Computed values

an O vacancy near the interface of amorphous Al2O3 on β-Ga2O3(-201), 1.1 Å into the β-Ga2O3 from interface 1
functional: HISS
remark: one site in one model; the same calculation in HSE06 missed its lab check
ε(+2/0) above the β-Ga2O3 valence band maximum: 3.12 eV